Simulation summary

According to RPA@PBEsol//r²SCAN+rVV10, Mo(CO)₆ adsorbed on single-layer MoS₂ without a substrate (coverage 0.72 × 10¹⁴ cm⁻², molecular state) (remark: not checked against measurements) has an E_ads (negative for stable adsorption) of -0.34 eV.